According to r2SCAN+U, KLi8CuCo5Si5O20 (Cc) has a maximum local magnetic moment of 2.52 Bohr magnetons, a magnetisation μ_0M of 0.00 T and an energy by which FM order is favored over the best competing order of -4 meV per magnetic atom.

At the r²SCAN level, beta′-YMg7(110) shows a surface energy σ of 0.8 J m⁻².

At the r²SCAN level, orthorhombic RaBe2As2 (Pnma, #62) (remark: another defect is cheaper) shows an energy cost of the most favourable interchange of two atoms of different species of 3.28 eV.

According to r2SCAN+rVV10, FeB-type LaSi(102) has an E_vac − E_F of 3.2 eV.

At the r²SCAN level, tetragonal CaRu2Ge2 (I4/mmm, #139) shows an elastic shear modulus of 56 GPa and a Young's modulus E of 144 GPa.

At the r²SCAN level, orthorhombic CaAl2O4 (Pmmn, #59) shows an elastic shear modulus of 84 GPa and a Young's modulus E of 213 GPa.

At the r2SCAN+rVV10 level, rhombohedral GaSiTe (R-3m, #166) shows a mean atomic volume of 27 Å³ per atom.

At the r²SCAN level, FeRh (P4/nmm) shows a calculated E_g of 0.0 eV.

At the r2SCAN+rVV10 level, orthorhombic Cs2AgNbTe4 (Fddd, #70) shows a volumetric mass density of 5.03 g/cm^3, an energy above the convex hull of competing phases of -16 meV atom⁻¹ and an atomization energy per atom of 3.49 eV atom⁻¹.

According to r²SCAN, monoclinic Hf8C2O(001) (C2/m, #12) has a surface energy σ of 1.8 J m⁻².

According to r²SCAN, trigonal AgTi3Se6 (P31m, #157) (spin-unpolarized) has a formation enthalpy of -1.1 eV atom⁻¹.

At the r²SCAN level, tetragonal Zr2Ge3 (P4_2/nmc, #137) (spin-unpolarized) shows a mean atomic volume of 18 Å³ per atom.